DFT results

| crystal | system | theory | remark | log10 uptake rate on W(110) minus log10 uptake rate on SiOCH at 250 °C | log10 uptake rate on W(110) minus log10 uptake rate on SiOCH at 350 °C |
|---|---|---|---|---|---|
| pristine W(110) against a methylated amorphous SiO$_2$ model of SiOCH bearing 2.8 Si-CH$_3$ and 1.4 OH groups per nm² | initial uptake of bis(ethylcyclopentadienyl)ruthenium after the inhibitor butanal (100 Pa; a full layer wherever it stays), gas-phase precursor at a pressure of 10 Pa | transition-state theory on r2SCAN+rVV10 (no better than guessing on published processes) | this method missed its lab check on sticking probabilities; first steps on ideal surfaces, not a film's selectivity; one patch of a glass that a learned potential made; the slab may have a lower form; this approach missed its lab check on selectivity; uptake on SiOCH may be too high; uptake on W(110) may be too high | 0.9 | -0.2 |